HfN3NbZr (space group Fmm2, orthorhombic); DFT-PBEsol; density of states N(E) averaged over approximately E_F ± 0.4 eV 0.380 states/eV per atom